Computed values

r2SCAN gives double perovskite Sr$_{2}$MgOsO$_{6}$ an average QTAIM charge of Sr of 1.64 e, an average QTAIM charge of Mg of 1.77 e, an average QTAIM charge of Os of 2.54 e and an average QTAIM charge of O of -1.26 e. r2SCAN gives Co1 La2 Pd1 in Amm2 an average QTAIM charge of La of 1.19 e, an average QTAIM charge of Co of -1.05 e and an average QTAIM charge of Pd of -1.33 e. r2SCAN gives Co3 Rh3 W2 in Pm an average QTAIM charge of W of 0.93 e, an average QTAIM charge of Co of -0.01 e and an average QTAIM charge of Rh of -0.61 e. r2SCAN predicts that Y4Co3Ga16 in P4/mmm has an average QTAIM charge of Y of 1.53 e, an average QTAIM charge of Co of -0.54 e and an average QTAIM charge of Ga of -0.28 e. r2SCAN predicts that BiP$_{3}$O$_{9}$ (bismuth metaphosphate) in C222$_{1}$ has an average QTAIM charge of Bi of 2.27 e, an average QTAIM charge of P of 3.89 e and an average QTAIM charge of O of -1.55 e. r2SCAN predicts that PdPt8Al2 in C2/m has an average QTAIM charge of Pd of 0.12 e, an average QTAIM charge of Pt of -0.58 e and an average QTAIM charge of Al of 2.25 e. r2SCAN gives Ag2 Cu1 F6 Ga1 in P2$_{1}$/c an average QTAIM charge of Ag of 0.77 e, an average QTAIM charge of Cu of 0.94 e, an average QTAIM charge of Ga of 2.16 e and an average QTAIM charge of F of -0.78 e. r2SCAN predicts that Au8 Mg1 Pd2 in Immm has an average QTAIM charge of Mg of 1.66 e, an average QTAIM charge of Pd of 0.06 e and an average QTAIM charge of Au of -0.22 e. r2SCAN gives Bi1 Lu1 O6 Ra2 in Fm$\bar{3}$m an average QTAIM charge of Ra of 1.62 e, an average QTAIM charge of Lu of 2.19 e, an average QTAIM charge of Bi of 2.58 e and an average QTAIM charge of O of -1.33 e. r2SCAN+rVV10 predicts that C5 Cl5 N1 in Pc has an average QTAIM charge of C of 0.42 e, an average QTAIM charge of N of -1.29 e and an average QTAIM charge of Cl of -0.16 e. r2SCAN+rVV10 predicts that Br8 Ga2 Hg1 in C2/m has an average QTAIM charge of Hg of 0.78 e, an average QTAIM charge of Ga of 1.40 e and an average QTAIM charge of Br of -0.45 e. r2SCAN predicts that Cr2 Hf1 Na2 S6 in C2/m has an average QTAIM charge of Na of 0.87 e, an average QTAIM charge of Cr of 1.42 e, an average QTAIM charge of Hf of 2.27 e and an average QTAIM charge of S of -1.14 e.